Simulation summary

amorphous In-Ga-Zn-O (In:Ga:Zn = 2:1:2), O atom (bonded to 2 In and 2 Zn; 3.07 Å from the defect) at an O vacancy holding one H (charge -1; as H on metal; the missing O was bonded to 1 Ga and 3 Zn; nearest metals Zn at 1.7 Å, Ga at 2.1 Å, Zn at 2.5 Å, Zn at 2.8 Å and In at 2.8 Å) by HSE06 on r2SCAN geometries (remark: such values missed their lab check; a learned potential made the glass; it may ionize in a larger cell; metals trap two of the electrons, and in HSE06 such forms are almost never as stable as charge +1) => quadrupole coupling C_Q of ¹⁷O 3.83 MHz